First-principles data

| formula | symmetry | method | result |
|---|---|---|---|
| monoclinic CaW(PO4)2 | C2/m, monoclinic | r²SCAN+U | minimum P–O interatomic distance 1.50 angstrom; minimum W–O interatomic distance 1.97 angstrom; minimum Ca–O interatomic distance 2.33 angstrom |
| TlHg2PdBr8 | P-1 | r²SCAN+rVV10 | minimum Pd–Br interatomic distance 2.46 angstrom; minimum Hg–Br interatomic distance 2.48 angstrom; minimum Tl–Br interatomic distance 2.89 angstrom |
| Sr2In3 | Fdd2 | r²SCAN | first-neighbor distance r(In–In) 2.99 angstrom; minimum Sr–In interatomic distance 3.40 angstrom |
| trigonal La2AsICl | P3m1, trigonal | r²SCAN+rVV10 | minimum La–Cl interatomic distance 2.95 angstrom; minimum La–As interatomic distance 3.01 angstrom; minimum La–I interatomic distance 3.28 angstrom |
| rhombohedral CsPuBr6 | R-3m, rhombohedral | r²SCAN+rVV10 | minimum Pu–Br interatomic distance 2.68 angstrom; minimum Cs–Br interatomic distance 3.79 angstrom |
| Pt5AlSi | P4/mmm | r²SCAN | minimum Pt–Si interatomic distance 2.45 angstrom; minimum Pt–Al interatomic distance 2.76 angstrom |
| orthorhombic GePSe | Pnna, orthorhombic | r²SCAN+rVV10 | first-neighbor distance r(P–P) 2.22 angstrom; minimum Ge–P interatomic distance 2.35 angstrom; minimum Ge–Se interatomic distance 2.35 angstrom |
| C14H10F6N6 | C2/c | r²SCAN+rVV10 | minimum C–H interatomic distance 1.08 angstrom; minimum C–N interatomic distance 1.32 angstrom; minimum C–F interatomic distance 1.34 angstrom; first-neighbor distance r(N–N) 1.36 angstrom |